compound, symmetry, system, method, remark, ¹⁷⁷Hf Fermi contact hyperfine interaction [MHz], ¹⁷⁷Hf anisotropic hyperfine parameter b (A∥ = a + 2b) [MHz]
monoclinic HfO2, P21/c, "W on Hf's site next to Zr on Hf's site, charge +1, spin 1/2, about C1 symmetry, nucleus: Hf with 7 O at 2.03 to 2.24 Å, 3.3 Å from the atom with the most spin", HSE06 hybrid DFT, hardly checked against measurements for such a metal; the isotropic part lacks core polarization, 9.65, 0.47
HZO (HfZrO₄), "Pc, no. 7", "point defect Y_Zr, polar orthorhombic phase, Hf and Zr in alternate (001) planes, charge 0, spin 1/2, about C1 symmetry, nucleus: Hf with 7 O at 2.09 to 2.24 Å, 2.11 Å from the atom with the most spin", DD-PBE0 on HSE06 geometries, "a lower, rearranged state exists; the isotropic part lacks core polarization", -17.9, -0.58